Computed values

At the r2SCAN+rVV10 level, a Cr(110) contact to 1L SnO shows a work of separation without relaxation of 1.82 J/m2, an interfacial spacing of 2.45 angstrom, a work function Φ of the contact of 5.02 eV and a vacuum level (VL) shift due to the added sheet of -1.14 eV.
According to r2SCAN+rVV10 with HSE06 band edges, the SiO2(10-10) (P3221)/InTaO4(010) (P2/c) interface has a valence band offset (SiO2 relative to InTaO4) of -0.0625 eV and a conduction band offset (SiO2 relative to InTaO4) of 2.44 eV.
According to HSE06 with spin–orbit coupling, the In0.0625Al0.9375Sb/In0.25Ga0.75As0.1875Sb0.8125 interface, (001) orientation, at the in-plane lattice constant of In0.0625Al0.9375Sb has a conduction band offset (In0.25Ga0.75As0.1875Sb0.8125 relative to In0.0625Al0.9375Sb) of -0.903 eV, a valence band offset (In0.0625Al0.9375Sb relative to In0.25Ga0.75As0.1875Sb0.8125) of -0.395 eV, a calculated energy gap of In0.0625Al0.9375Sb of 1.52 eV and a calculated energy gap of In0.25Ga0.75As0.1875Sb0.8125 of 0.219 eV.
At the r2SCAN+rVV10 with HSE06 band edges level, the GeO2(100) (P42/mnm)/CaCd2P2(0001) (P-3m1) interface shows a valence band offset (GeO2 relative to CaCd2P2) of -3.61 eV and a conduction band offset (GeO2 relative to CaCd2P2) of -1.48 eV.